DFT results

monoclinic zirconium(IV) oxide [P2₁/c, No. 14], Cl–Y defect pair (Cl_O–Y_Zr), charge +1, spin 1/2, on the O site with 3 Zr at a mean 2.09 Å, about C1 symmetry, nucleus: Cl with 2 O at 2.37 to 2.70 Å, 3 Zr at 2.47 to 3.03 Å and 1 Y at 2.74 Å, part of the defect, 2.37 Å from the atom with the most spin
functional: DFT-HSE06
remark: this charge is never the stable one; the isotropic part lacks core polarization; in a test radical the isotropic part was over 25% off the all-electron value
Fermi contact term for ³⁵Cl: 67.8 MHz
A_aniso(³⁵Cl) (A∥ = A_iso + 2A_aniso): 26.4 MHz